Calculated properties

| Compound | Space group | Functional | Remark | Magnetic moment per atom [μB/atom] |
|---|---|---|---|---|
| TiMo2NbCo8 | P3m1 | DFT-r2SCAN | doubtful | 1.2 |